Calculated properties

DFT-PBEsol gives In_Nb in D022 niobium trialuminide [I4/mmm, No. 139] (20% In doping) a density of electronic states g(E) within roughly 0.4 eV on either side of the Fermi level of 0.428 states/eV per atom.

revTPSS predicts that BeHg2Te5Zn2 [Pm, No. 6] has a volume of 29.8 A^3/atom.